DFT results

PET-OMAD-S (machine-learned potential) run on HfMoSi (space group P-62m) finished: shear modulus (Hill average) = 91.41 GPa, Young's modulus (Hill average) = 234.3 GPa, elastic constant C11 = 302.9 GPa, elastic constant C12 = 118.2 GPa, elastic constant C13 = 132.8 GPa, elastic constant C33 = 242.3 GPa
HSE run on CoPt8 (space group I4/mmm) finished: density of states within about 0.2 eV of the Fermi level = 0.596 states/eV per atom, spin polarisation near the Fermi level = -2.63 %, largest spin moment on one atom = 2.520 μB